First-principles data

Calculations on adsorbed AlHCl on Al/Sc-terminated Al3Sc(111) with rev-vdW-DF2 yield a shortest bond from adsorbate Al to surface Sc of 2.67 Å, a shortest bond from adsorbate Al to surface Al of 2.69 Å, a shortest bond from adsorbate H to surface Sc of 2.04 Å, a Al-Cl bond length within the adsorbate of 2.11 Å and a Al-H bond length within the adsorbate of 1.68 Å.